DFT results

compound & system & functional & remark & result \\
\hline
RhCl3···SiF2 reactant complex on the gas-phase insertion pathway to Rh(SiClF2)Cl2 & spin singlet & ωB97X-D3(BJ) & a ground state's spin is unsure & entropy change from the isolated reactants at 298 K and 1 bar -158.4 J/(mol K) \\
the reactant complex of the gas-phase protolysis Al(CH3CH(CH3)O)(CH3)2 + PH3 → Al(CH3)2(PH2) + CH3CH(CH3)OH & singlet & ωB97X-D3(BJ) & - & entropy change from the isolated reactants at 298 K and 1 bar -152.5 J/(mol K); sum of Hirshfeld atomic charges Σq over the fragment from reactant 1 -0.26 e \\
reactant complex of the gas-phase abstraction Mo((CH3)3CN)2(N(CH3)2)2 + OH → Mo((CH3)3CN)2(CH3NCH2)(N(CH3)2) + H2O & calculated as a doublet & ωB97X-D3(BJ) & - & entropy change from the isolated reactants at 298 K and 1 bar -148.4 J/(mol K); Mo–O distance for the extra bond between the two reactants 2.01 Å; bond order (Mayer) of the additional Mo···O bonding interaction between the reactants 0.83; sum of Hirshfeld atomic charges Σq over the fragment from reactant 1 0.31 e; excess of spin-up over spin-down electrons on the first reactant's atoms 0.98 \\
reactant complex of the gas-phase abstraction Rh(C2H4)2(acac) + F → Rh(CH3C(O)CHC(CH2)O)(C2H4)2 + HF & doublet; acac: acetylacetonate & ωB97X-D3(BJ) & - & entropy change from the isolated reactants at 298 K and 1 bar -120.1 J/(mol K); Rh–F distance for the extra bond between the two reactants 2.07 Å; bond order (Mayer) of the additional Rh···F bonding interaction between the reactants 0.70; sum of Hirshfeld atomic charges Σq over the fragment from reactant 1 0.42 e; excess of spin-up over spin-down electrons on the first reactant's atoms 0.82 \\
the reactant complex of the gas-phase oxidative addition RhCl(CO) + SiHCl3 → RhH(SiCl3)Cl(CO) & triplet & ωB97X-D3(BJ) & - & entropy change from the isolated reactants at 298 K and 1 bar -146.6 J/(mol K); Rh–Cl distance for the extra bond between the two reactants 2.75 Å; bond order (Mayer) of the additional Rh···Cl bonding interaction between the reactants 0.23; sum of Hirshfeld atomic charges Σq over the fragment from reactant 1 -0.15 e; excess of spin-up over spin-down electrons on the first reactant's atoms 1.87 \\
reactant complex of the gas-phase oxidative addition Ir(Me-amd)(CO) + HI → IrH(Me-amd)I(CO) & singlet; Me-amd: N,N'-dimethylacetamidinate & ωB97X-D3(BJ) & - & entropy change from the isolated reactants at 298 K and 1 bar -144.6 J/(mol K); sum of Hirshfeld atomic charges Σq over the fragment from reactant 1 -0.23 e \\
pre-reaction complex of the gas-phase protolysis MoO2I2 + H2O2 → MoO2(OOH)I + HI & spin singlet & ωB97X-D3(BJ) & - & entropy change from the isolated reactants at 298 K and 1 bar -154.4 J/(mol K); sum of Hirshfeld atomic charges Σq over the fragment from reactant 1 -0.06 e \\
exit-channel complex of the protolysis InHCl2(g) + H2(g) → InH2Cl(g) + HCl(g) & spin singlet & ωB97X-D3(BJ) & - & entropy change from the isolated reactants at 298 K and 1 bar -96.8 J/(mol K); sum of Hirshfeld atomic charges Σq over the fragment from reactant 1 -0.01 e \\